DFT results

r²SCAN predicts that cobalt phosphosulfide (space group Pca21) has a B/G ratio of 1.15, a longitudinal elastic wave velocity (vl) of 8.17 km/s, a vt of 5.19 km/s, an average speed of sound of 5.70 km/s, a Debye temp. of 719 K and an amorphous limit of the lattice thermal conductivity of 1.9 W/m·K.
r2SCAN+rVV10 predicts that Ge3Sb2O9 (space group P63/m) has a B/G ratio of 1.47, a longitudinal elastic wave velocity (vl) of 4.16 km/s, a vt of 2.49 km/s, an average speed of sound of 2.75 km/s, a Debye temp. of 334 K and an amorphous limit of the lattice thermal conductivity of 0.85 W/m·K.
r²SCAN gives FeAgZn2 (space group P4/mmm) (remark: metallic, and in good metals electrons carry most of the heat) a B/G ratio of 3.60, a longitudinal elastic wave velocity (vl) of 4.32 km/s, a vt of 1.94 km/s, an average speed of sound of 2.19 km/s, a Debye temp. of 270 K and an amorphous limit of the lattice thermal conductivity of 0.78 W/m·K.
r²SCAN gives NaCuSe (space group P4/nmm) a B/G ratio of 1.98, a longitudinal elastic wave velocity (vl) of 3.97 km/s, a vt of 2.18 km/s, an average speed of sound of 2.43 km/s, a Debye temp. of 273 K and an amorphous limit of the lattice thermal conductivity of 0.66 W/m·K.